When Ag2GeS3 (Cmc21) is calculated with r2SCAN (remark: without LO-TO splitting), the highest phonon wavenumber at q = 0 (without LO–TO splitting) is 415 1/cm. We ran TPSS on ZnCo2HfGe2 (P-3m1) and found that its average DOS within approximately ±0.2 eV of the Fermi level is 0.728 states/eV per atom. When Li2KAsS4 (I-42m) is calculated with LDA, the elastic-constant Debye temperature TD is 317.5 K. We ran HSE06 on CdMgSi2Sb4 (I-4) and found that its V/N is 30.1 A^3/atom.